Calculated properties

an adlayer of PhEt on Mo(110), 1.75 nm² cell, PhEt: ethylbenzene by r2SCAN+rVV10//rev-vdW-DF2 (remark: not checked against measurements; at best metastable in rev-vdW-DF2; a forced packing, past saturation) -> coverage-averaged adsorption energy at 3.4/nm², per adsorbate, negative when stable -1.62 eV
bare Cu(111) surface, reaction EtSH → SEt* + H* (by S-H scission; EtSH = ethanethiol), 0.88 nm² cell by RPBE//r2SCAN+rVV10 (remark: r2SCAN+rVV10 missed its lab check on barriers) -> ΔE‡ (from the adsorbed state) 0.58 eV, ΔE‡ relative to the separated reactants 0.65 eV
interstitial O2 molecule in InGaZnO4 (amorphous, low density, 5.24 g/cm³), at a site beside a void where it rests at charge 0 as a triplet O2 molecule, with O bonded to no metal, and O bonded to no metal by HSE06 (relaxed in HSE06) (remark: a learned potential made the glass; not checked against measurements, and a related check on crystals missed; one site in one model) -> effective electron correlation energy (U) -0.14 eV
NbCoSi (Pnma), r2SCAN structure, axes b < a < c by HSE06 -> ballistic conductance per unit area across the (001) plane 0.158 ×10¹⁵ S/m², ballistic conductance per unit area across the (100) plane 0.138 ×10¹⁵ S/m², ballistic conductance per unit area across the (010) plane 0.193 ×10¹⁵ S/m², ballistic conductance per unit area across the (110) plane 0.176 ×10¹⁵ S/m², ballistic conductance per unit area across the (101) plane 0.154 ×10¹⁵ S/m², ballistic conductance per unit area across the (011) plane 0.190 ×10¹⁵ S/m²
an adlayer of NH2 on Al-terminated Al3Ta(110), 1.4 nm² cell by rev-vdW-DF2 -> work function at a coverage of 0.7 per nm² 3.76 eV, mean atoms-in-molecules (Bader) net charge per adsorbate at 0.7 per square nanometre -0.89 e, work function at a coverage of 2.9 per nm² 3.08 eV, mean atoms-in-molecules (Bader) net charge per adsorbate at 2.9 per square nanometre -0.91 e, work function at a coverage of 4.3 per nm² 2.76 eV, mean atoms-in-molecules (Bader) net charge per adsorbate at 4.3 per square nanometre -0.93 e
gas-phase reaction Al(CH3CH(CH2)CH3)2(EtCp) → Al(CH3CH(CH2)CH3)(EtCp)(CH3) + CH3CHCH2 by optB88-vdW//PBE0-D3(BJ) (remark: not checked against measurements) -> reaction enthalpy ΔrH at T = 298 K 75.4 kJ/mol
amorphous SiO2 with 4.1 OH/nm², reaction [C4H9O3P]H* + HfCp(NMe2)3 → [C4H9O3P]Hf(C5H5)(NMe2)2* + HNMe2 (HfCp(NMe2)3 = (cyclopentadienyl)tris(dimethylamido)hafnium) at a full inhibitor layer of butylphosphonic acid (bound by BuPO3H2 + OH* → PC4H10O3* + H2O; 3.4 per nm²), 1.45 nm² cell by rev-vdW-DF2//r2SCAN+rVV10 (remark: not checked against measurements; one patch of a glass that a learned potential made; the slab has a lower form; the top may be a constrained point on the way into the layer) -> ΔE‡ relative to the separated reactants -0.20 eV
alpha-Al2O3 (R-3c), Si on Al's site next to Si on Al's site, charge -2, atom: Si with 3 O at 1.64 Å and 1 Si at 2.17 Å, part of the defect by r2SCAN ΔSCF (remark: such values missed their lab check; the frozen core may make Si's shifts 10 to 20% too large) -> Si 2p XPS chemical shift vs. Si on the Al site (q = +1) -3.55 eV, Si 2p initial-state CLS vs. Si_Al (q = +1) -3.61 eV, core-hole screening contribution to the Si 2p binding-energy shift with respect to substitutional Si_Al with charge +1 0.06 eV
2H-WS2, Sn-for-S substitution (SnS) by r2SCAN+rVV10 with HSE06 band edges (remark: a charge may not be stable) -> highest stable charge state 1 e
amorphous SiC:H dielectric whose H atomic fraction is 42% (represented by Si40C44H60), one Ne atom, at one cell's bottleneck, in a ring of 12 Si and 12 C atoms, centred 1.52 Å from the nearest atom of the undisturbed glass, closest contact Ne to H 1.95 Å, at the transition state by r2SCAN+rVV10 (remark: the glass is a bond-switching model) -> net atomic charge on Ne (Bader) -0.06 e, maximum displacement magnitude among the glass matrix atoms 0.50 Å, deformation energy of the glass 0.37 eV
interstitial oxygen in amorphous indium gallium zinc oxide (In:Ga:Zn = 4:1:1), at a site where it rests at charge 0 as a peroxide ion, with O bonded to Ga at 1.94 Å, Zn at 2.11 Å, In at 2.47 Å, and O bonded to In at 2.25 Å, In at 2.29 Å by HSE06 (relaxed in HSE06) (remark: a learned potential made the glass; not checked against measurements, and a related check on crystals missed; the RPA puts such levels lower in energy; one site in one model) -> transition level ε(0/−2) measured down from the CBM 0.74 eV
TiC(100)-supported Ta_4 cluster (bare support) by r2SCAN+rVV10 (remark: this method missed its lab check; reactions weren't searched for, so a lower one may exist) -> energy of the surface-bond-breaking configuration relative to the lowest-energy intact configuration 2.35 eV
wurtzite-type GaN with lutetium substituted on 33.3% of the cation sites, (0001) film at +1% biaxial strain, one quasi-random Ga32Lu16N48 cell by r2SCAN+rVV10 (remark: this method missed its lab check) -> εxx^∞ (x ⊥ c) 5.86, ion-clamped dielectric constant parallel to c 5.98
bare SnO2 rutile (110) surface, surface Sn atom (bonded to 6 O; 1.2 Å below the surface's top heavy atom; one of 6 alike) by PBEsol ΔSCF on r2SCAN+rVV10 geometries (remark: its lab check passed, but had no case like this) -> Sn 3d5/2 core-level shift with respect to the substrate line -0.49 eV
amorphous In-Ga-Zn oxide (In:Ga:Zn = 4:2:3), In atom (with a share of the trapped electrons; neighbours O at 2.11, 2.18, 2.21 and 2.38 Å; nearest metal Ga at 2.76 Å; 3.03 Å from the defect) at interstitial H (charge -1; as a hydroxyl; nearest metals Zn at 2.7 Å, Ga at 2.7 Å, Zn at 2.7 Å, In at 2.8 Å and In at 3.0 Å) by LAK on r2SCAN geometries (remark: such values missed their lab check, which had only other elements; a learned potential made the glass; metals trap two of the electrons, and in HSE06 such forms are almost never as stable as charge +1; includes a lasting rearrangement of the glass; the sign means little, as η is near 1) -> ¹¹⁵In quadrupolar coupling constant C_Q -219 MHz, electric-field-gradient (EFG) asymmetry η 0.94
splitting of cyclo[CH2CH2CH2CHCH2CH2CHCH] into cycloocta-1,5-diene and atomic hydrogen on ruthenium (0001) (all species adsorbed), cod: 1,5-cyclooctadiene by r2SCAN+rVV10//rev-vdW-DF2 (remark: not checked against measurements) -> energy of reaction with all species adsorbed separately -0.38 eV
bare Co(0001) surface, HfCl4 adsorbed on a full inhibitor layer of bis(dimethylamino)dimethylsilane (bound by SiMe2(NMe2)2 → SiC6H17N2* + ½ H2; 0.7 per nm²), 1.47 nm² cell, gas at 10 Pa by transition-state theory on optB88-vdW//r2SCAN+rVV10 (remark: not checked against measurements; with estimated vibrations) -> log10(equilibrium coverage) of the molecularly adsorbed species at 250 °C, as a fraction of sites and with reactions neglected 0.0
Mo/N-terminated β-Mo2N(001) with adsorbed MoO2(NH3) by optB88-vdW//rev-vdW-DF2 (remark: the same calculation in rev-vdW-DF2 missed its lab check) -> formation energy relative to Mo(s), NH3(g), H2O(g) and H2(g) -3.42 eV
PO on Al-terminated RuAl(100) by rev-vdW-DF2 -> q_ads (Bader) -2.10 e, adsorption-induced work function change at a coverage of one adsorbate per 1.07 nm² 0.53 eV, wavenumber of the stiffest harmonic adsorbate mode 559 cm-1
4H-SiC (P63mc), H on C's site, 4H polytype, quasi-cubic (k) C site, charge +1, H relaxed off the site, no free-carrier scattering, 1e20 defects/cm³ by PBEsol (partly with r2SCAN force constants) + T-matrix and Boltzmann transport (remark: the same calculation in r2SCAN missed its lab check on dopants that give free carriers; the defect's scattering is probably a little low; from a small supercell, whose images affect the defect strongly; rough, as an atom is too loosely held to be harmonic) -> κ_lat perpendicular to c at 300 K 124 W m⁻¹ K⁻¹, κL ∥ c at 300 K 108 W m⁻¹ K⁻¹
amorphous mixed oxide of indium, gallium and zinc in the atomic proportions 5:1:3, O atom (bonded to 3 In at 2.04 to 2.13 Å), defect-free, quenched sample 2 by LAK on r2SCAN geometries (remark: such values missed their lab check; a learned potential made the glass) -> ¹⁷O C_Q 4.49 MHz
layered hexagonal (held flat) GaN with Y on 8.33% of the cation sites, clamped to the wurtzite phase's (0001) plane at +3% biaxial strain, one quasi-random Ga44Y4N48 cell by HSE06 on r2SCAN+rVV10 geometries (remark: not checked against measurements) -> VBM relative to the wurtzite film's VBM (anion-aligned) 0.39 eV, ΔEc (conduction-band edge minus that of the wurtzite film, anion-referenced) 0.28 eV
gaseous sulfur dioxide (SO2), O atom (bonded to S; one of 2 alike), isolated molecule by r2SCAN+rVV10 -> interatomic distance between bonded O and S atoms 1.44 Å
amorphous mixed oxide of indium, gallium and zinc in the atomic proportions 5:1:6, O atom (neighbours Zn at 1.95 Å (which has 4 O), Zn at 1.98 Å (5 O), Zn at 2.03 Å (4 O), In at 2.17 Å (5 O); 2.93 Å from the defect) at an O vacancy (charge +1; the missing O was bonded to 1 In, 1 Ga and 2 Zn; nearest metals Ga at 1.6 Å, In at 2.1 Å, Zn at 2.2 Å, Zn at 2.9 Å and Zn at 2.9 Å) by LAK on r2SCAN geometries (remark: a learned potential made the glass; it may ionize in a larger cell; this form is never the stable one in HSE06) -> s-orbital spin population in the atom's PAW sphere 0.006 electrons, p-orbital spin population in the atom's PAW sphere 0.071 electrons